DFT results

Calculations on FeRhPt₄ (Amm2, #38) with DFT (LDA) yield a net magnetic moment μ of 0.74 μB per atom.
Calculations on MgNi₂Ga (P4/mmm, #123) (keeping the MgPd₂Ga lattice) with vdW-DF-cx yield a net magnetic moment μ of 0.00 μB per atom.